First-principles data

According to r²SCAN+rVV10, a 2D sheet of vanadium pentoxide (P21/c, #14) (2-layer-thick film) has a valence band maximum below the vacuum level of 9.1 eV.

At the PBEsol level, the (110) facet of BaAgAlH6 (F-43m, #216) (5.4 Å thick film) shows a valence band maximum below the vacuum level of 4.7 eV.

According to HISS+SOC, the (100) facet of Sr4BiBr5 (C2/m, #12) (9.2 Å thick film) has a valence band maximum below the vacuum level of 3.6 eV.

According to HSE06, a neutral Zr vacancy (VZr) in a sheet of HfZrS2Te2 (36-atom simulation cell) (remark: doubtful) has a valence band maximum below the vacuum level of 5.9 eV.

According to PBEsol, the (11-20) facet of In5NP2Sb2 (R3m, #160) (4.2 Å thick film) has a valence band maximum below the vacuum level of 5.2 eV.

According to TASK, a 2D sheet of Na2UI6 (R-3, #148) (number of layers: 1) has a valence band maximum below the vacuum level of 6.1 eV.

At the LDA level, a 2D sheet of MgCdI4 (P2/m, #10) (2-layer-thick film) shows a valence band maximum below the vacuum level of 6.2 eV.

According to r2SCAN, a (001) film of Pb3S2Br2 (about 8 Å thick (on the ordered crystal's own axes)) has a valence band maximum below the vacuum level of 5.7 eV.

According to HLE17, a 2D sheet of HfSnS4 (C2/c, #15) (number of layers: 1) has a valence band maximum below the vacuum level of 8.4 eV.

At the r2SCAN level, the (11-20) facet of InGa4AsSb4 (R3m, #160) (8.6 Å thick film) shows a valence band maximum below the vacuum level of 4.9 eV.

At the LDA level, the (010) facet of Ga2Si2O7 (P21/c, #14) (14.1 Å thick film) shows a valence band maximum below the vacuum level of 8.0 eV.

According to HSE06+D3, a 2D sheet of BiSF (P3m1, #156) (2-layer-thick film) (remark: doubtful) has a valence band maximum below the vacuum level of 7.6 eV.

According to PBEsol, the (110) facet of Cs2NaTiBr6 (Fm-3m, #225) (7.7 Å thick film) has a valence band maximum below the vacuum level of 4.0 eV.

At the HSE06 level, the (11-20) surface of KBiTe2 (R-3m) (4.5 Å film) shows a valence band maximum below the vacuum level of 4.9 eV.

According to LDA, the (100) facet of RbAg2Cl3 (Immm, #71) (8.5 Å thick film) has a valence band maximum below the vacuum level of 5.6 eV.

According to r2SCAN, the (110) facet of Mg2SeTe (P4/mmm, #123) (17.1 Å thick film) has a valence band maximum below the vacuum level of 5.4 eV.

At the r2SCAN level, the (001) facet of bismuth orthoborate (P21/c, #14) (7.9 Å thick film) shows a valence band maximum below the vacuum level of 6.0 eV.

According to r2SCAN, the (100) facet of BaSrCdAs2 (Cmc21, #36) (6.7 Å thick film) has a valence band maximum below the vacuum level of 3.7 eV.

According to HISS, the (100) facet of Al5P3As2 (C2, #5) (8.8 Å thick film) has a valence band maximum below the vacuum level of 5.8 eV.

According to r2SCAN, the (100) facet of Sr2TiPtO6 (I4/m, #87) (5.5 Å thick film) has a valence band maximum below the vacuum level of 4.9 eV.

At the LDA level, the (100) facet of NaLi2AgI4 (I-42m, #121) (9.9 Å thick film) shows a valence band maximum below the vacuum level of 5.8 eV.

According to r2SCAN, the (11-20) surface of Ca2NH (R-3m) (3.5 Å film) has a valence band maximum below the vacuum level of 2.7 eV.

According to HSE06, the (010) facet of Cs2SrZn2Se4 (C2/m, #12) (8.4 Å thick film) has a valence band maximum below the vacuum level of 4.6 eV.

According to r2SCAN, the (110) facet of cobalt phosphosulfide (P21/c, #14) (11.3 Å thick film) has a valence band maximum below the vacuum level of 5.0 eV.

According to PBEsol, the (110) facet of LaPtAs (I41md, #109) (5.9 Å thick film) has a valence band maximum below the vacuum level of 3.7 eV.

At the r²SCAN+D3(BJ)-ATM+SOC level, the (010) facet of Cd3S2Te (Imm2, #44) (19.3 Å thick film) shows a valence band maximum below the vacuum level of 5.4 eV.

At the r²SCAN+SOC level, the (010) facet of lanthanum indate (P21/m, #11) (8.2 Å thick film) shows a valence band maximum below the vacuum level of 5.5 eV.

At the HISS level, the (010) surface of Ge5S2SeTe2 (Cm) (7.9 Å film) shows a valence band maximum below the vacuum level of 5.2 eV.

According to r²SCAN+rVV10, the (010) surface of CsBr3 (Pnma) (16.4 Å film) has a valence band maximum below the vacuum level of 6.2 eV.

At the r2SCAN level, the (010) surface of Al5P4As (Cm) (5.8 Å film) shows a valence band maximum below the vacuum level of 5.7 eV.

According to HSE06, the (11-20) surface of Rb2KRhCl6 (P-3m1) (10.5 Å film) has a valence band maximum below the vacuum level of 6.8 eV.

At the TASK level, the (100) facet of hafnium germanate (P4/nbm, #125) (12.7 Å thick film) shows a valence band maximum below the vacuum level of 7.8 eV.